bare monoclinic HfO2(-111), surface Hf atom (bonded to 6 O, and to Si of the adsorbate; 1.1 Å below the adsorbate-free surface's top heavy atom) beside the adsorbed product of the step SiCl3* → SiCl2* + Cl* (earlier: Si2Cl6 dissociates at its bond to SiCl3; SiCl3 = trichlorosilyl), coverage 0.76 per nm²
functional: HSE06 ΔSCF on r2SCAN+rVV10 geometries
remark: its lab check passed, but had no case like this; the product may have lower forms; less sure for a transition metal in a compound
Hf 4f7/2 relative binding energy (substrate line set to zero): 0.01 eV